HSE06 (partly with r2SCAN force constants) + T-matrix gives silver in an interstitial position in diamond cubic silicon (in the q = +1 charge state) (remark: not checked against measurements) a ν$_{res}$, lowest resonant scattering frequency of phonons, sharp or broad, from phase shifts of 2.1 THz.
r2SCAN ΔSCF predicts that a complex of gallium replacing hafnium and lanthanum replacing zirconium in HZO in Pc (polar orthorhombic phase, Hf and Zr in alternate (001) planes, charge -2, atom: O with 1 Ga at 1.88 Å, 1 Zr at 2.05 Å and 1 La at 2.27 Å, 1.9 Å from the defect) (remark: such values missed their lab check) has a ΔE$_B$(O 1s) relative to the same site in the perfect lattice of -0.62 eV, an O 1s XPS chemical shift vs. the mean of all oxygen sites in the defect-free crystal of -0.84 eV, an initial-state O 1s binding-energy shift with respect to the corresponding site in the pristine crystal of -0.62 eV and a core-hole screening component of the oxygen 1s XPS chemical shift vs. the same crystallographic site in the defect-free crystal of 0.00 eV.
r2SCAN+rVV10 predicts that Bi adatom on free-standing O-doped 1H-MoTe$_2$ monolayer (one upper-face Te replaced by O) (adsorption minimum, atom coming from beneath the sheet) (remark: this method missed its lab check) has a h above the central plane of the sheet of -4.73 angstrom.
HSE06 predicts that a complex of a substitutional sulfur impurity and oxygen in an interstitial position in alpha-germanium (at the measured lattice, charge +1, spin 1/2, about C1 symmetry, nucleus: Ge with 4 Ge at 2.44 to 2.45 Å, 6.11 Å from the atom with the most spin) (remark: the isotropic part lacks core polarization) has an a$_{iso}$(⁷³Ge) of -15.5 MHz and a uniaxial part (A∥ − A$_{iso}$)/2 of the Ge-73 hyperfine tensor of -0.96 MHz.
rev-vdW-DF2 predicts that subsurface nitrogen occupying an interstitial position in Si-terminated NiSi$_2$(111) (N coverage 5.9 atoms/nm² (3 per cell), most weakly bound atom at its most stable site 2.58–5.16 Å below the surface, the rest staying adsorbed) (remark: the layer reconstructs the surface, and other reconstructions may be lower; a whole plane shifted sideways, so it may depend on the slab's size) has a z(N) − z(top atoms of clean surface) of -3.38 angstrom, a closest nitrogen–silicon contact distance of 1.76 angstrom, a closest nitrogen–nickel contact distance of 1.97 angstrom, a d(N–N) to the nearest other atom of the adlayer of 4.97 angstrom and a q$_{Bader}$(N) of -2.08 e.
DD-PBE0 on HSE06 geometries gives a complex of gallium replacing tin and zinc replacing tin in rutile tin dioxide (charge -2, spin 1/2, about Cs symmetry, nucleus: Sn with 6 O at 2.01 to 2.09 Å, 4.74 Å from the atom with the most spin) (remark: the isotropic part lacks core polarization) a ¹¹⁹Sn isotropic hyperfine parameter of 18.1 MHz and an axial component b of the tin-119 hyperfine tensor (A∥ = A$_{iso}$ + 2b) of 0.44 MHz.
PBEsol gives a free-standing [110] NW (diameter 0.99 nm) of nickel in Fm$\bar{3}$m (18 atoms per unit cell) (remark: not checked against measurements) an energy ΔE above the bulk crystalline phase (T = 0 K) of 0.699 eV per atom and an effective surface energy γ$_{eff}$ at 0 K (excess energy per nominal area) of 2.66 J/m^2.
HSE06 gives Si on Al's site next to Zr on Al's site in wurtzite AlN in P63mc (charge 0, spin 1, about C1 symmetry, nucleus: Al with 4 N at 1.87 to 1.92 Å, 2.88 Å from the atom with the most spin) (remark: the isotropic part lacks core polarization) an isotropic hyperfine parameter a for ²⁷Al of 7.05 MHz and a ²⁷Al anisotropic hyperfine constant b (A∥ = a + 2b) of 0.60 MHz.
HSE06-D3(BJ)//r2SCAN+rVV10 with a ωB97M-V cluster correction predicts that the etch step (*O)SiF3 + HF(g) + MeOH(g) → *OH + CH3OH(g) + SiF4(g) (HF breaking the last Si-O back bond, with MeOH as the proton's relay; once the site has reacted with 1 HF) on α-quartz SiO$_2$(0001) surface with 9.7 geminal OH groups per nm² (supercell cross-section 1.44 nm²) (remark: not checked against measurements) has a co-adsorption energy of the two reactant molecules (negative if bound) of -1.27 eV, a ΔE$_{rxn}$ with reactants and products at infinite separation of -0.19 eV, a relative energy of the adsorbed product state (separated reactants = 0) of -0.77 eV and a ΔE$_{des}$ for removal of both gas-phase products of 0.58 eV.
HSE06 predicts that tin replacing sulfur in zinc-blende ZnS has a nearest-neighbour distance d$_{NN}$ of Sn (neighbour: Zn), charge 0 of 2.50 angstrom, an off-center distance of the Sn dopant, charge state 0 of 0.05 angstrom, a nearest-neighbour distance d$_{NN}$ of Sn (neighbour: Zn), charge -1 of 2.45 angstrom, an off-center distance of the Sn dopant, charge state -1 of 0.06 angstrom, a nearest-neighbour distance d$_{NN}$ of Sn (neighbour: Zn), charge -2 of 2.41 angstrom and an off-center distance of the Sn dopant, charge state -2 of 0.06 angstrom.
ωB97X-D3(BJ) gives the homogeneous gas reaction in which PtCl2(CO) oxidatively adds HF to afford PtHCl2F(CO) a Pt partial charge in the first reactant (Hirshfeld scheme) of 0.41 e, a length of the reacting F–H bond in the second reactant of 0.93 angstrom, a F–H Mayer bond order in the second reactant (reacting bond) of 0.97 and a Hirshfeld (stockholder) charge of fluorine in the second reactant of -0.22 e.
HSE06 ΔSCF on r2SCAN geometries gives C on O's site next to Ca on Hf's site in monoclinic HfO2 in P21/c (charge +2, on the O site with 3 Hf at 2.04 to 2.14 Å, atom: O with 1 C at 1.30 Å, 1 Ca at 2.35 Å and 2 Hf at 2.40 to 2.72 Å, 1.3 Å from the defect) (remark: such values missed their lab check) a ΔE$_B$(O 1s) relative to the same site in the perfect lattice of 2.93 eV and an O 1s XPS chemical shift vs. the mean of all oxygen sites in the defect-free crystal of 2.67 eV.
r2SCAN+rVV10 predicts that Hf$_{0.5}$Zr$_{0.5}$O$_2$, tetragonal, S.G. P42/nmc, cation sites 6.25% Y and 3.12% W (σ = 0, single SQS configuration, Zr$_{15}$Hf$_{14}$Y$_2$WO$_{64}$) has an average Born effective charge of Y of 4.01 e, an average Born effective charge of Hf of 5.33 e, an average Born effective charge of Zr of 5.40 e, an average Born effective charge of W of 6.29 e and an average Born effective charge of O of -2.65 e.
PBEsol on HSE06 geometries predicts that indium on the phosphorus site in zinc-blende indium phosphide in F$\bar{4}$3m (charge +2, spin 1, about C3v symmetry, nucleus: In with 4 P at 2.54 to 2.57 Å, 6.49 Å from the atom with the most spin, mean of 6 alike) (remark: the ground state is unsure; the isotropic part lacks core polarization) has a ¹¹⁵In isotropic hyperfine constant of 26.8 MHz and a ¹¹⁵In anisotropic HF coupling A$_{aniso}$ (A∥ = A$_{iso}$ + 2A_aniso) of 3.38 MHz.
r2SCAN+rVV10 predicts that a shorted capacitor of wurtzite Al0.67Sc0.33N (0001) between Mo(110) electrodes (8 cation planes thick, ordered alloy with zigzag chains of the rarer cation, bcc Mo strained to fit the film, abrupt single-domain model, with Ru in place of the metal of the electrode's first plane at its top interface) (remark: not checked against measurements; an electrode reconstructed) has a difference in average electron barrier height of the two interfaces (polarization up minus down) of -0.30 eV, an up-polarity energy with respect to down polarity of -0.80 J/m^2 and a top-electrode voltage at which both polarization states are equally stable (to first order) of 0.37 V.
transition-state theory with Eckart tunneling on PW6B95-D3(BJ)//ωB97X-D3(BJ) gives the gas-phase silylation NbH3Cp2 + Si2H6 → NbH2(SiH3)Cp2 + SiH4 (remark: not checked against measurements) a base-10 logarithm of the limiting high-pressure rate constant k$_∞$ in cm³ molecule⁻¹ s⁻¹ at 100 °C of -38.1, a base-10 logarithm of the limiting high-pressure rate constant k$_∞$ in cm³ molecule⁻¹ s⁻¹ at 200 °C of -33.2, a base-10 logarithm of the limiting high-pressure rate constant k$_∞$ in cm³ molecule⁻¹ s⁻¹ at 300 °C of -29.9 and a base-10 logarithm of the limiting high-pressure rate constant k$_∞$ in cm³ molecule⁻¹ s⁻¹ at 400 °C of -27.6.
rev-vdW-DF2 predicts that the reaction H2* + I* → HI* + H* on Si-terminated ZrSi2(021) (axes c < a < b) (remark: this method missed its lab check) has an energy barrier measured from the isolated adsorbed reactants of 1.41 eV.
HSE06 on r2SCAN geometries gives an O atom (bonded to 2 In and 2 Zn; to 2 In, 1 Ga and 2 Zn without the defect; 3.25 Å from the defect) at interstitial H (charge -1; as H on metal; nearest metals Zn at 1.8 Å, In at 1.8 Å, In at 2.7 Å, Zn at 3.3 Å and Zn at 3.3 Å) in amorphous oxide with a metal composition of In:Ga:Zn = 3:2:1 (remark: such values missed their lab check; a learned potential made the glass; usually not the lowest form at this charge) a C_Q(¹⁷O) of 1.66 MHz.
r2SCAN gives an O atom (bonded to 1 In, 1 Ga and 1 Zn; to 1 In, 1 Ga and 2 Zn without the defect; 3.91 Å from the defect) at interstitial H (charge +1; as a hydroxyl; nearest metals Ga at 2.3 Å, Ga at 2.6 Å, In at 2.7 Å, Zn at 3.2 Å and In at 3.2 Å) in amorphous In-Ga-Zn oxide (In:Ga:Zn = 4:1:1) (remark: such values missed their lab check; a learned potential made the glass) a C_Q(¹⁷O) of -2.88 MHz and an EFG tensor asymmetry of 0.81.
r2SCAN-D4//ωB97X-D3(BJ) gives the silylation channel of the gas-phase RuCl4 + Si2Cl6 reaction leading to Ru(SiCl3)Cl3 + SiCl4 (remark: not checked against measurements; a ground state's spin is unsure) a reaction enthalpy ΔH$_r$ (298 K) of -129.5 kJ/mol.
DD-PBE0 on HSE06 geometries gives Mg on Si's site next to N on C's site in 4H-SiC in P63mc (4H polytype, charge 0, spin 1/2, on the hexagonal site of C and the quasi-cubic site of Si, about C1 symmetry, nucleus: C with 3 Si at 1.85 to 1.87 Å and 1 Mg at 2.18 Å, with the most spin) a ¹³C isotropic hyperfine parameter a$_{iso}$ of 37.4 MHz, a b(¹³C) (where A∥ = a + 2b) of 47.0 MHz and a Voronoi spin population of the atom of 0.495 electrons.
rev-vdW-DF2 gives the surface reaction H$_2$O(ads) → OH(ads) + H(ads) on Ir(211) precovered with 1.6 ethylcyclopentadienyl groups per nm² (cell cross-section 1.82 nm^2) an O-H bond length in the transition state (breaking bond) of 1.37 angstrom, a TS imaginary mode frequency with a frozen slab (absolute value) of 1115 cm^-1, a total net Bader charge of the adsorbed species in the TS geometry of -0.20 e and a zero-point vibrational energy correction to the forward reaction barrier of -0.18 eV.
r2SCAN gives an extra Ni atom in amorphous sp²-bonded BN (charge +1, Fermi level at mid-gap, mean over cells' lowest sites) (remark: not checked against measurements; the glass is a bond-switching model; the glass settled further in some cells) a dissolution energy relative to bulk Ni of 1.24 eV and a solution energy with a gas-phase Ni atom as reference of -3.35 eV.
r2SCAN on r2SCAN+rVV10 geometries predicts that a C atom (in C14H18Ru; bonded to H, 2 C and Ru; one of 4 alike) of reacted Ru(EtCp)2 (rearranged) on adsorbate-free Ru (0001) facet (at a coverage of 0.99/nm²) (remark: other products may be lower) has a net Bader charge of the carbon atom in the ground state of -0.12 e, a C Bader charge (core-hole state, incl. hole charge) of -1.26 e, an increase in the adsorbate's Bader electron population with the core hole (an overestimate of the charge transfer) of 0.78 and an initial-state ΔBE(C 1s) range across like atoms (max − min) of 0.07 eV.